Simulation summary

compound; system; theory; remark; result
elementary step CH2C(O)CHC(CH)O* + * → CH2C(O)CHC(C)O* + H* on Ru(0001); -; rev-vdW-DF2; -; "C-H bond length in the transition state (breaking bond) 1.62 Å; magnitude of the imaginary frequency at the transition state in the rigid-slab approximation 849 1/cm; net charge on the adsorbate at the saddle point (Bader partitioning) -1.40 e; ΔE_ZPE‡ for the forward reaction -0.12 eV"
dissociation of adsorbed AlH3I into AlH2I* and H* on Al-terminated Al3Ti(110); -; rev-vdW-DF2; -; "Al-H bond length in the transition state (breaking bond) 2.10 Å; magnitude of the imaginary frequency at the transition state in the rigid-slab approximation 210 1/cm; net charge on the adsorbate at the saddle point (Bader partitioning) -1.63 e; ΔE_ZPE‡ for the forward reaction -0.06 eV"
gas-phase reaction Mg(OMe)2 → MgH(OMe) + HCHO; -; r²SCAN-D4//PBE0-D3(BJ); not checked against measurements; reaction enthalpy ΔHr at T = 298 K 198.7 kJ mol⁻¹
Cl substituting for Ti at the coincidence interface of C54 TiSi2(001) with Ru(0001); 0.79 nm²/solute atom, surface cells 1:3, twist θ = 29.9°, ε(Ru) = 2% and 1.4%, a < b < c; RPBE; "not checked against measurements; an idealized interface, with no sites tried inside the Ru"; lowest segregation energy, referenced to a substitutional site in bulk TiSi2 (negative values favour segregation) -1.05 eV
gallium nitride; (Sc_Ga + V_Ga) complex, M_tot = 1 μ_B at q = -2, M_tot = 0 μ_B at q = -3; DD-r²SCAN + one-dimensional multiphonon theory with HSE06 coupling; such values missed their lab check badly, and real capture can be far faster; direct NMP electron capture cross section, 300 K, charge state -2 7.7e-21 cm²
gas-phase reaction In(NEtMe)3 + H2O → In(NEtMe)2(OH) + HNEtMe; -; PBE0-D3(BJ); "not checked against measurements; the saddle lies below the separated products; the reactants first form a complex; the barrier from the reactants' complex may be much higher"; "enthalpy of activation at 298 K (one step, relative to separated reactants) -54.6 kJ mol⁻¹; entropy of activation at 298 K and 1 bar (elementary step, from separated reactants) -161 J/(mol K)"
thermal ALD of Mo on Mo(321) from MoO2Br2, then N2H4; doses: 10 Pa for 2 s then 100 Pa for 10 s, with 5 s purges; a mean-field microkinetic model on rev-vdW-DF2 (worse than guessing on published processes); "this model missed its lab check; every site acts as a step edge in the model; saturation is unsure, as dense layers rebuild the surface; no growth of Mo, with solid MoN favoured; that may be false, as this functional puts deposition too far uphill; not yet steady"; net growth per cycle (GPC) of Mo at 200 °C 0.0077 atoms/nm²
P21/c ZrO2 with 6.25% of the cations replaced by Ce; stress-free, Zr30Ce2O64 SQS supercell, one configuration; hybrid DFT (HSE06); -; "mean static relative permittivity at constant strain 20.0; smallest principal value of εr^S (static) 17.1; intermediate principal value of the clamped static dielectric tensor 20.7; maximum principal static dielectric constant, strain-clamped 22.4"
gaseous Ni(PF3)3; name: tris(trifluorophosphine)nickel; r²SCAN-D4//ωB97X-D3(BJ); "not checked against measurements; the double hybrid and the other functionals disagree"; "ionization energy without geometry relaxation 9.00 eV; first adiabatic ionization energy 8.23 eV"
amorphous 2:1:2 indium-gallium-zinc oxide; "Ga atom (with a share of the trapped electrons; neighbours O at 1.88, 1.90 and 1.92 Å; nearest metal In at 2.59 Å; 2.57 Å from the defect) at an O vacancy holding one H (charge -1; as H on metal; the missing O was bonded to 2 Ga and 1 Zn; nearest metals Zn at 1.7 Å, Ga at 1.8 Å, Ga at 2.6 Å, Zn at 2.9 Å and In at 3.2 Å)"; DFT (r2SCAN); "such values missed their lab check; a learned potential made the glass; it may ionize in a larger cell; metals trap two of the electrons, and in HSE06 such forms are almost never as stable as charge +1; includes a lasting rearrangement of the glass"; "gallium-71 quadrupolar coupling C_Q -19.5 MHz; quadrupolar asymmetry parameter ηQ 0.48"
amorphous 3:1:2 indium-gallium-zinc oxide; "In atom (with a share of the trapped electrons; neighbours O at 2.23, 2.25, 2.28 and 2.30 Å; nearest metal Zn at 3.10 Å; 1.66 Å from the defect) at an O vacancy holding one H (charge -1; as H on metal; the missing O was bonded to 3 In and 1 Zn; nearest metals In at 1.7 Å, In at 2.1 Å, In at 2.5 Å, In at 2.7 Å and Zn at 3.7 Å)"; LAK ΔSCF on r²SCAN geometries; "not checked against measurements; a learned potential made the glass; it may ionize in a larger cell; metals trap two of the electrons, and in HSE06 such forms are almost never as stable as charge +1; without the cell's charged background, about 0.2 eV higher per unit of positive charge"; In 3d chemical shift in binding energy, referenced to the average of all In sites in the defect-free film -0.42 eV
wurtzite AlN with Sc on 41.7% of the cation sites; (0001) film at +2% biaxial strain, one quasi-random Al28Sc20N48 cell, single domain; r²SCAN+rVV10; -; clamped-ion elastic constant C33 319 GPa